Computed values

PBEsol run on PbSnS2 (space group Amm2), neutral S-on-Pb antisite, 24-atom cell, from the pure elements (remark: doubtful) finished: E_form = 2.55 eV